tetragonal Co1 Ga1 Mn1 [I4mm, No. 107], (110) surface plane, thickness t = 10.4 Å by HSEsol -> calculated energy gap 0.00 eV
monoclinic O8 Sr2 Zr3 [C2/m, No. 12] by HSE06 -> calculated energy gap 5.56 eV
Ca1 P1 Ru1, (100) slab, slab thickness of about 12 Å, surface indexed in the ordered cell by HSE12 -> calculated energy gap 0.00 eV
YCuAs2 [I4/mmm] by HISS -> calculated energy gap 0.00 eV
monoclinic Fe1 Ir3 Ru1 [C2/m, No. 12], (001) surface plane, thickness t = 10.2 Å by PBEsol -> calculated energy gap 0.00 eV
C5 Ta3 V2, (100) slab, ~9 Å thick ({211} of the parent cubic lattice), outermost Ta replaced by W by HSE06 -> calculated energy gap 0.00 eV
hexagonal Cd3 S2 Te1 [P63mc, No. 186] by r2SCAN -> calculated energy gap 0.41 eV
rhombohedral Cl4 Cu6 S1 Se3 [R3, No. 146] by r2SCAN -> calculated energy gap 0.00 eV